DFT results

At the r²SCAN level, the Cl_Se–Ta_W pair in 2H-WSe2 (2H, expt. lattice, 0 charge state) shows an average partial charge from Bader analysis of 2 tungsten atoms 4.2 Å away from the defect center of 1.06 e, an average partial charge from Bader analysis of 2 selenium atoms 4.2 Å away from the defect center of -0.54 e and a Q_Se (Bader, single atom at r = 4.8 Å from the defect centre) of -0.52 e. According to transition-state theory on r²SCAN+rVV10, the etch step (*Ge)SiBr3 → *GeBr + SiBr2(g) (SiBr2 leaving) on H/Ge(111) at a coverage of one H on every top-layer Ge atom (1.25 nm² surface cell) (remark: this method missed its lab check on barriers; the products lie above the transition state; the saddle may be that of another motion) has a log10(k/s⁻¹) for barrier crossing at 25 °C of -15.9, a log10(k/s⁻¹) for barrier crossing at 250 °C of -3.3 and a log10(k/s⁻¹) for barrier crossing at 600 °C of 3.4. At the r²SCAN+rVV10 level, tetragonal (P42/nmc) Hf0.5Zr0.5O2 with Ga on 9.38% of the cation sites and V on 9.38% of the cation sites (stress-free, one quasi-random Hf13Zr13Ga3V3O64 cell) (remark: this method missed its lab check; the tetragonal cell is distorted, and is tetragonal only on average) shows an energy relative to the polar orthorhombic Pca2_1 phase of -39.0 meV per formula unit. At the RPBE//rev-vdW-DF2 level, the reaction Ir(C2H4)2(acac)* → Ir(CH3C(O)CC(CH3)O)(C2H4)2* + H* on Ir(111) precovered with 5.6 CO per nm² (1.61 nm² cell, acac: acetylacetonate) (remark: the barrier may be too high, as the path starts above the reactants' lowest state; it binds differently on the clean surface) shows a transition-state energy relative to that on the clean surface, both referenced to the gas phase of 2.57 eV. According to r²SCAN+rVV10//rev-vdW-DF2, (CH3)3CNH2* → (CH3)3CNH* + H* on ethylbenzene-precovered Mo(110) (1.7 molecules/nm²) (1.75 nm² cell, PhEt: ethylbenzene) (remark: the same calculation in rev-vdW-DF2 missed its lab check on clean surfaces' barriers; the barrier may be too high, as the path starts above the reactants' lowest state; the layer rearranges into a higher form than its reference, and a lower one may exist; the search may have missed a lower arrangement of the layer) has a transition-state energy relative to the adsorbed reactant of 0.91 eV. At the HSE06 ΔSCF level, a Si atom (bonded to 1 F at 1.57 Å and 3 O at 1.59 to 1.61 Å; bonded to the added F; 3.7 Å into the amorphous SiO2 from the interface) at an O vacancy with added 2 F (charge 0; 5.3 Å into the amorphous SiO2 from the interface) in a stack of amorphous InGaZnO4 with an amorphous SiO2 overlayer (model #2) (remark: atoms' shifts narrowly missed their lab check; one small model of the interface; the frozen core made Si's shifts 12% too large in test molecules) shows a Si 2p BE shift vs. the same atom without the defect of 0.34 eV. According to r²SCAN+rVV10, an MFM capacitor at V = 0 (film: Pca21 Hf0.5Zr0.5O2 (001), both electrodes: W (110)) (8 cation planes thick, ordered alloy, bcc W strained to fit the film, single domain, polarization counted from cubic fluorite, with Ga in place of all the outermost cations and 1/2 O removed for each outermost cation at its top interface, polarized away from the top interface, at the interface that the polarization points toward) (remark: not checked against measurements; an interface reacted) has a number of contacts per unit area between film Hf and electrode W atoms of 13.9 per nm², a minimum Hf(film)–W(electrode) interatomic distance d_min of 2.89 Å and an average length of interfacial contacts between Hf atoms of the film and W atoms of the electrode of 3.28 Å. According to ωB97M-V/C-PCM//B3LYP-D4, the aqueous oxidation of the Ge-Si bond of Ge(SiH3)3-SiH3 (a cluster model of SiGe) by H2O2 with F⁻ (3 further explicit waters, etchant at 1 mol/L, its parts already together, an alternative to the lowest path found, multistep oxidation) (remark: this method missed its lab check; rough, as a constrained structure stands in for a saddle; ωB97M-V's barriers for Ge and SiGe are far above those from measured etch rates) has a Gibbs free energy of activation ΔG‡ at 25 °C for the greatest climb from the reactants or any previously reached minimum of 89.8 kJ/mol. According to r²SCAN, AlP (F-43m) at 6.25% Be occupancy of the Al site (1.5×10²¹ Be atoms per cm³) (periodic dopants in charge state q = 0, undoped lattice parameters from r2SCAN, w/o SOC) (remark: not checked against measurements) has a number of free holes per dopant atom of 1. At the transition-state theory with Eckart tunneling on PW6B95-D3(BJ)//ωB97X-D3(BJ) level, the gas-phase abstraction Pt(CH3)3Cp + CH3 → Pt(CH2)(CH3)2Cp + CH4 (remark: not checked against measurements) shows a log10 k at 100 °C (high-pressure limit, k in cm³ molecule⁻¹ s⁻¹) of -17.7, a log10 k at 200 °C (high-pressure limit, k in cm³ molecule⁻¹ s⁻¹) of -16.9, a log10 k at 300 °C (high-pressure limit, k in cm³ molecule⁻¹ s⁻¹) of -16.3 and a log10 k at 400 °C (high-pressure limit, k in cm³ molecule⁻¹ s⁻¹) of -15.9. At the PBE0-D3(BJ) on r²SCAN+rVV10 geometries level, the reaction S-S + HCl → S-Cl + H-S of one molecule with one S-S bond in GeS2 in the amorphous state (reacting bond 2.05 Å long, chosen for a low transition-state energy, attacked atom S bonded to 1 S and 1 Ge, leaving atom S bonded to 1 S and 1 Ge, angle 100° to the bond) (remark: not checked against measurements; a learned potential made the glass) shows an initial-state energy (molecule next to the bond) referenced to the free gas and the bare glass of -0.21 eV. At the r²SCAN level, an isolated 0.83 nm thick (101) slab of tetragonal Al3Zr (I4/mmm) (D0_23 structure, 17-layer slab, both surfaces Al-terminated, cut plane 0.49 Å above the next Al layer, T = 300 K, current along [1-1-1]) (remark: not checked against measurements) shows a ballistic conductance normalised to width of 3.50 G₀/nm, a specific ballistic conductance G_b/A of 0.327 ×10¹⁵ S/m², a ballistic conductance per unit area relative to bulk of 1.05 and a conductivity relative to bulk at the same constant relaxation time of 0.461.